First-principles data

According to SevenNet-0 (machine-learned potential), a neutral Ga vacancy (site 2 of 2) in Ga3AlSb4 in C2221 (32-atom cell, from the pure elements) has a formation energy of 1.14 eV.

At the PET-OMat-S (machine-learned potential) level, a neutral vacancy on the palladium sublattice in monoclinic Pt5Pd2Zn in C2/m, #12 (pure-element reservoirs, 32-atom supercell) shows a formation energy of 1.25 eV.